Calculated properties

1. BaPt2Al (Pmmn), (001) surface: PET-MAD, on structures that it relaxed and DFT didn't (remark: on (001), with the saddle 0.87 eV below the gas) activation energy for dissociative chemisorption of H2O(g) (ML potential energies and geometries) 0.00 eV
2. Nb4C2P (Cmcm): r²SCAN net magnetic moment μ 0.00 μB/atom
3. Ba2BiNbO6 (R-3), (01-12) surface: r2SCAN+rVV10 (remark: from the mean of two faces 2.3 eV apart) semilocal ionization energy 3.62 eV, semilocal EA 1.24 eV
4. Nb5GaSn2 (I4/mcm), (211) surface: r²SCAN work function 3.80 eV